| formula | symmetry | system | functional | remark | ⁶⁷Zn isotropic hyperfine interaction A_iso [MHz] | axial hyperfine parameter b(⁶⁷Zn) (where A∥ = a + 2b) [MHz] |
|---|---|---|---|---|---|---|
| c-In₂O₃ | - | (Zn_{In} + Zr_{In}) complex, charge +1, spin 1/2, on the In site with 6 O at a mean 2.19 Å and the In site with 6 O at a mean 2.19 Å, about C1 symmetry, nucleus: Zn with 5 O at 2.05 to 2.18 Å, part of the defect, 2.67 Å from the atom with the most spin | r²SCAN on HSE06 geometries | the isotropic part lacks core polarization | -16.7 | 1.71 |
| wurtzite ZnO | No. 186 | (S_{O} + S_{O}) complex, charge +1, spin 1/2, about Cs symmetry, nucleus: Zn with 2 O at 1.89 Å and 2 S at 2.27 Å, 2.27 Å from the atom with the most spin | DD-PBE0 on HSE06 geometries | this charge is never the stable one; the isotropic part lacks core polarization | -21.9 | 3.57 |
| wurtzite AlN | No. 186 | (Zn_{Al} + Zn_{Al}) complex, charge 0, spin 1, about Cs symmetry, nucleus: Zn with 4 N at 1.97 to 2.20 Å, part of the defect, 2.2 Å from the atom with the most spin | DD-PBE0 on HSE06 geometries | sensitive to the k-mesh; the isotropic part lacks core polarization | -25.4 | 4.53 |
| monoclinic InGaZnO₄ | No. 10 | (W_{In} + Fᵢ) complex, Ga and Zn ordered in rows, charge +1, spin 1/2, on the In site with 6 O at a mean 2.19 Å, about Cs symmetry, nucleus: Zn with 4 O at 1.96 to 2.05 Å, 3.52 Å from the atom with the most spin, mean of 2 alike | DD-PBE0 on HSE06 geometries | sensitive to the k-mesh; the isotropic part lacks core polarization | 1.81 | 0.14 |